crystal, space group, system, lab value, theory, remark, calculated band gap [eV]
(110) NiCuAl2 surface, Fm-3m, slab thickness = 8.2 Å, -, HISS, -, 0.00
(100) TiGeO4 surface, I-4m2, slab thickness = 5.6 Å, -, HSE06, -, 3.85
(101) Ba3Lu2O6 surface, I4/mmm, slab thickness = 4.2 Å, -, HISS+SOC, -, 4.14
ordered SrCuSi0.75Ge1.25, Cm, -, -, PBEsol, -, 0.00
rock-salt SnSe, Fm-3m, "(001) surface, 14.9 Å film", "bulk SnSe (phase not stated): band gap 0.9 eV (indirect, bulk)", PBEsol+SOC, doubtful: the gap is so narrow that the bands may be crossed or inverted, 0.06
(110) In2AsBi surface, I-42d, slab thickness = 4.6 Å, -, PBEsol+D3, -, 1.11
W2N3, P63/mmc, "sheet, 2 layers", -, optB88-vdW, -, 0.00
Mg4Zn2S4TeSe, Cm, -, -, HSE06, -, 3.59
La2Ni2Ga, Cmmm, -, -, LDA, -, 0.00
Sr2AlGeAs, P21/m, "(100) surface, 14.6 Å film", -, HSE06, -, 0.53
2H-BaNiO3, P63/mmc, "(11-20) surface, 5.6 Å film", -, r2SCAN+rVV10, -, 1.47
TiVN, Cmmm, -, -, LAK, -, 0.00